Computed values

| compound | case | theory | remark | shortest ruthenium-tungsten distance [angstrom] | min. Ru-Ru interatomic distance, d_min [angstrom] | QTAIM (Bader) atomic charge of the Ru solute [e] | segregation-induced normal expansion of the grain boundary, relative to the undecorated boundary [angstrom] |
|---|---|---|---|---|---|---|---|
| bcc W Σ5 (310)[001] symmetrical tilt grain boundary containing Ru | taking the place of tungsten atoms, 6.3 solute atoms per square nanometre | r²SCAN | the solute changed the boundary's structure | 2.48 | 3.17 | -0.71 | -0.11 |